formula & space group & case & functional & remark & result \\
\hline
Mo3Si & Pm-3n & Ga_Mo center, rich limits from the elemental reference phases or the onset of spontaneous vacancy formation, neglecting secondary compound phases & RPBE on r2SCAN geometries & not checked against measurements & solution energy (Mo-rich, Ga from bulk Ga) 1.73 eV; solution energy (Si-rich, Ga from bulk Ga) 1.33 eV \\
hydroxylated hexagonal La2O3(0001), with 10.0 OH per nm² & - & band of the bend of OH bonded to Hf and two La (the 3rd highest in wavenumber of 4 such; one mode per cell) at the reacting site after the step O-HfCl3* + H2O → O-HfCl2(OH)* + HCl (earlier: HfCl4 binds at O-H and loses Cl as HCl), 1.2 nm² cell & DFT (PBEsol) & not checked against measurements; one of several forms of this termination; the product may have lower forms; less sure, as it couples to atoms that were held & infrared intensity (per cell, field normal to the surface) 0.0 km/mol \\
β-Si3N4(0001) with 6.0 NH2 and 6.0 NH per nm² & - & those unreacted N-H bonds that were held in place (22 per cell) around the step N-H* + SiH3(NiPr2) → N-SiH3* + HNiPr2, 1.5 nm² cell & finite-field PBEsol & not checked against measurements; the product may have lower forms; each bond is taken as a local mode & summed infrared intensity of their stretches (after the step, field normal to the surface) 206 km/mol \\
amorphous gallium zinc oxide with an atomic Ga:Zn ratio of 1:1 & - & Zn atom (bonded to 5 O; 2.01 Å from the defect) at an O vacancy (charge +2; the missing O was bonded to 2 Ga and 1 Zn; nearest metals Zn at 2.0 Å, Ga at 2.2 Å, Ga at 2.9 Å, Zn at 3.3 Å and Ga at 3.5 Å) & r2SCAN meta-GGA & not checked against measurements; a learned potential made the glass; without the cell's charged background, about 0.2 eV higher per unit of positive charge; with the core hole its sign may differ & initial-state Zn 1s binding-energy shift (relative to its element's mean in the defect-free film) 0.09 eV; initial-state Zn 1s binding-energy shift (relative to the same atom without the defect) 0.08 eV \\
zinc-blende InP & F-43m & Be on In's site next to O on P's site, charge 0 & r2SCAN meta-GGA & - & Bader charge of P (mean over 3 atoms 3.0 Å from the defect's centre) -1.15 e; Bader charge of In (mean over 3 atoms 3.1 Å from the defect's centre) 1.02 e; Bader charge of P (mean over 2 atoms 4.2 Å from the defect's centre) -0.83 e; Bader charge of In (mean over 3 atoms 5.2 Å from the defect's centre) 0.82 e; Bader charge of P (mean over 3 atoms 5.3 Å from the defect's centre) -0.83 e; Bader charge of P (mean over 2 atoms 6.0 Å from the defect's centre) -0.83 e \\
VN & P-6m2 & vacancy-assisted nickel migration, substituting for N, as a complex with a vacant N site & r2SCAN meta-GGA & not checked against measurements; a lower path may be missing; activation energies built on it missed their lab check & migration barrier (within the (001) plane) 3.42 eV; top of the highest hop in which the guest moves (above the lowest guest-vacancy pair) 3.42 eV \\
single Ir interstitial in H-free a-SiOC containing 9% C & - & charge state +2, E_F at midgap, averaged over the lowest-energy site of each cell & r2SCAN+rVV10 on r2SCAN geometries & not checked against measurements; the glass is a bond-switching model & solution energy (against bulk Ir) 5.91 eV; solution energy (against a free Ir atom) -1.66 eV \\
B in-diffusion at Si/Ti-terminated TiSi(210) & - & axes b < c < a, 1.0 B atoms/nm², from its most stable site on the surface to that up to 2.15 Å deep & RPBE on rescaled rev-vdW-DF2 geometries & not checked against measurements; the saddle leads to a state with a displaced host atom; not the effective barrier, as the route passes a lower minimum that would trap the atom & energy of the saddle point relative to the starting site (without zero-point energy) 0.51 eV \\
SiHCl3 + Ga(CH3)3 → SiHCl2CH3 + Ga(CH3)2Cl (gas-phase ligand exchange) & - & - & PBE0-D3(BJ)//ωB97X-D3(BJ) & not checked against measurements & reaction enthalpy at 298 K -73.4 kJ/mol \\
amorphous indium zinc oxide with an atomic In:Zn ratio of 1:2 & - & O atom (bonded to 1 In and 3 Zn; 3.49 Å from the defect) at interstitial H (charge -1; as H on metal; nearest metals Zn at 1.7 Å, Zn at 1.7 Å, Zn at 2.6 Å, Zn at 2.7 Å and Zn at 2.9 Å) & r2SCAN meta-GGA & such values missed their lab check; a learned potential made the glass; usually not the lowest form at this charge; includes a lasting rearrangement of the glass; the sign means little, as η is near 1 & quadrupole coupling C_Q of ¹⁷O -2.87 MHz; field-gradient asymmetry η 0.93 \\
wurtzite AlN & P63mc & Li_Al–Ga_Al complex, charge +1, spin 3/2, about Cs symmetry, nucleus: Al with 4 N at 1.87 to 1.90 Å, 1.9 Å from the atom with the most spin, mean of 2 alike & r2SCAN on HSE06 geometries & the isotropic part lacks core polarization & isotropic ²⁷Al hyperfine coupling a -8.80 MHz; axial ²⁷Al hyperfine coupling b (A∥ = a + 2b) 0.34 MHz \\
4H-SiC & P63mc & O on C's site next to S on C's site, 4H polytype, charge +1, spin 1/2, on the hexagonal site of C and the hexagonal site of C, about C1 symmetry, nucleus: Si with 1 O at 1.77 Å and 3 C at 1.84 to 1.88 Å, 3.22 Å from the atom with the most spin & DD-PBE0 on HSE06 geometries & probably depends on the cell's size; sensitive to the k-mesh; rough, as it's sensitive to the k-mesh; the isotropic part lacks core polarization & isotropic ²⁹Si hyperfine coupling a -54.5 MHz; axial ²⁹Si hyperfine coupling b (A∥ = a + 2b) -1.29 MHz \\
amorphous HfO2 with an unpassivated surface & - & etch step *Hf + *OH + HF(g) → *Hf-F + H2O(g) (HF turning OH into H2O; once the site has reacted with 1 HF), 1.19 nm² surface cell & ωB97M-V//r2SCAN+rVV10 & not checked against measurements; a higher saddle may lie on the way; one patch of a glass that a learned potential made & overall barrier (largest rise from any state to a later one, desorption included) 0.40 eV \\
OH-terminated amorphous InGaZnO4 (6.9 OH nm⁻²) & - & loss peak (mostly the O-H stretch of hydrogen-bonded OH bonded to Ga and In) in the infrared difference spectrum (after less before, reacting groups only, field normal to the surface, 20 cm-1 line width) of the step O-H* + O-WF5* → (O)2WF4* + HF (earlier: WF6 binds at O-H and loses F as HF), cell area 1.2 nm² & r2SCAN+rVV10 & such values missed their lab check in r2SCAN+rVV10; one small patch, and a learned potential made the glass; the product may have lower forms & harmonic wavenumber 3262 cm-1 \\
polar orthorhombic (Pca21) Hf0.5Zr0.5O2 with Ba on 3.12% of the cation sites and compensating vacancies on 1.56% of the O sites & - & clamped to the polar phase's (111) plane at +2% biaxial strain, in its own lowest orientation, one quasi-random Zr16Hf15BaO63 cell & DFT-LDA & not checked against measurements & energy relative to the polar Pca21 film 0.0 meV per formula unit \\
nickel interstitial in amorphous Zr2Al2O7 & - & charge state +2, E_F at midgap, averaged over the lowest-energy site of each cell & DD-PBE0 on r2SCAN geometries & not checked against measurements; a learned potential made the glass & solution energy (against a free Ni atom) -3.71 eV \\
amorphous indium gallium zinc oxide with an atomic ratio of In:Ga:Zn = 1:3:6 & - & O atom (bonded to 1 Ga and 3 Zn; 2.99 Å from the defect) at interstitial H (charge -1; as a hydroxyl; nearest metals Zn at 2.3 Å, Zn at 2.5 Å, Ga at 2.6 Å, Ga at 2.6 Å and Zn at 2.7 Å) & r2SCAN meta-GGA & not checked against measurements; a learned potential made the glass; it may ionize in a larger cell; metals trap two of the electrons, and in HSE06 such forms are almost never as stable as charge +1; without the cell's charged background, about 0.2 eV higher per unit of positive charge; with the core hole its sign may differ & initial-state O 1s binding-energy shift (relative to its element's mean in the defect-free film) 0.14 eV; initial-state O 1s binding-energy shift (relative to the same atom without the defect) -0.14 eV \\
cassiterite (SnO2) & - & Os_Sn center, charge +1, spin 3/2, about D2h symmetry, nucleus: O with 1 Os at 1.96 Å and 2 Sn at 2.11 to 2.13 Å, 1.96 Å from the atom with the most spin, mean of 4 alike & HSE06 hybrid DFT & - & net p spin on the atom (in its PAW sphere) 0.077 electrons \\
amorphous In2O3 (a-In2O3) & - & In atom (bonded to 6 O; 3.44 Å from the defect) at an O vacancy holding two H (charge 0; as two H on metals; the missing O was bonded to 4 In; nearest metals In at 2.1 Å, In at 2.2 Å, In at 2.4 Å, In at 2.9 Å and In at 3.9 Å) & r2SCAN meta-GGA & such values missed their lab check, which had only other elements; a learned potential made the glass & quadrupole coupling C_Q of ¹¹⁵In 104 MHz; field-gradient asymmetry η 0.65 \\
Ni(CO)4 adsorbed on Al/Ni-terminated NiAl(110) precovered with 5.3 CH3 per nm² & - & 0.94 nm² cell & rev-vdW-DF2 & this method missed its lab check on clean surfaces & adsorption energy (negative if bound) -1.66 eV; change in adsorption energy from the clean surface (positive if weaker) 0.07 eV \\
α-Al2O3(0001) slab with a fluorinated surface holding 15.3 F per nm² & - & reaction Al* + 3 F* + 2 CH3COOH(g) → Al vacancy + AlF(CH3COO)2(g) + 2 HF(g) at a top Al atom (originally bonded to 3 O and 3 F), 1.37 nm² surface cell & HSE06-D3(BJ)//r2SCAN+rVV10 & r2SCAN+rVV10 missed its lab check on which materials etch & overall reaction energy per atom removed 4.16 eV \\
Si2H6* on NbSi2(10-12) (Si-terminated) with 9.1 Cl per nm² pre-adsorbed & - & surface cell area 1.53 nm² & rev-vdW-DF2 & this method missed its lab check on clean surfaces; the surface itself rearranges; the layer rearranges into a lower form than its reference; an adsorbed state may be short-lived; it may split as it lands; the layer has a lower arrangement that the search missed; the search may have missed a lower arrangement of the layer; may include a further rebuilding of the surface & adsorption energy (negative if bound) -0.32 eV \\
reaction HOCl + GeH(OH)2(SiH3) → HCl + GeH(OH)2(OSiH3) in aqueous solution & - & solutes in molecular (undissociated) form, 1 M in pure water, implicit solvation only & ωB97M-V/C-PCM//B3LYP-D4 & checked against only a few measurements & Gibbs energy of reaction at 25 °C -372.0 kJ/mol \\
rearranged form of bare monoclinic ZrO2(001), after replacing 11.2 O per nm² by S & - & 1.07 nm² surface cell & rev-vdW-DF2//r2SCAN+rVV10 & a rebuilt layer, which a real surface needn't reach & shift of the vacuum level from the unmodified surface (against the potential deep in the slab) 0.39 eV \\
the reaction N2H4* → NH2NH* + H* on Ru(0001) precovered with 11.8 F per nm² & - & 1.02 nm² cell & RPBE//rev-vdW-DF2 & the barrier may be too high, as the path starts above the reactants' lowest state; any barrier to entering the layer is left out & energy of the transition state relative to the gas-phase reactant 0.56 eV \\
the reaction IrH(PF3)4* → Ir(PF3)4* + H* on Ir(111) precovered with 5.0 O per nm² & - & 1.61 nm² cell & RPBE//rev-vdW-DF2 & any barrier to entering the layer is left out; the saddle is mainly another motion than the bond's breaking; the top lies below the separated reactants or products & energy of the transition state relative to the gas-phase reactant 2.06 eV \\
tetrakis(dimethylamido)hafnium(IV) on the clean NiO(100) surface & - & 0.73 intact molecules per nm² & r2SCAN+rVV10 & not checked against measurements; no Hubbard U & adsorption energy (negative if bound) -3.35 eV \\
bulk CaO & Fm-3m & etch reaction CaO(s) + 2 HCl(g) + NH3(g) → CaCl2(NH3)(g) + H2O(g) & r2SCAN+rVV10 & - & overall reaction energy per atom removed -0.13 eV \\
bare, siloxane-bridged (0001) surface of α-quartz SiO2 & - & reaction SiH(NMe2)3 → SiH(NMe2)2* + NMe2* (dissociative adsorption), 1.44 nm² supercell & r2SCAN+rVV10 & charges from the smooth valence density & Bader charge of the reacting O atom at the transition state -1.62 e; Bader charge of the reacting N atom at the transition state -1.53 e \\
chlorine-covered germanium (001) 2×1 surface & - & reaction AsH3(g) + Cl* → AsH2* + HCl(g) (exchange with a surface group; the two bonds swap partners) at a surface Sn atom next to Ge, 2.56 nm² surface cell & r2SCAN+rVV10 & not checked against measurements & activation barrier (from the adsorbed state) 0.77 eV; transition-state energy (relative to the separated reactants) 0.56 eV; reverse barrier (from the adsorbed products) 0.74 eV; overall barrier (largest rise from any state to a later one, desorption included) 0.77 eV \\
bare TiSi2 (001) substrate (C54 phase) & - & N atom (in C6H18HfN3; bonded to 2 C and Hf) of reacted HfCp(NMe2)3 (split into C6H18HfN3 (on Si and Ti) and C5H5 (on Ti)), θ = 0.64 nm⁻² & PBEsol ΔSCF on r2SCAN+rVV10 geometries & not checked against measurements; the thin slab distorts; the surface is metastable, as it has a lower form; other products may be lower; the hole is probably overscreened in this small cell; a charge-transfer final state, so the main line may lie higher & core-level N 1s binding-energy shift (relative to N bonded to 2 C and Hf in gaseous HfCp(NMe2)3, a mean over 3 such atoms, after adding the adsorbate-free surface's work function) -0.96 eV \\
amorphous indium gallium zinc oxide with an atomic ratio of In:Ga:Zn = 1:1:4 & - & Zn atom (bonded to 4 O; 3.39 Å from the defect) at interstitial H (charge +1; as a hydroxyl; nearest metals Zn at 2.4 Å, Ga at 2.4 Å, Zn at 2.6 Å, In at 2.7 Å and Ga at 3.3 Å) & r2SCAN meta-GGA & such values missed their lab check; a learned potential made the glass; includes a lasting rearrangement of the glass & quadrupole coupling C_Q of ⁶⁷Zn 33.5 MHz; field-gradient asymmetry η 0.20 \\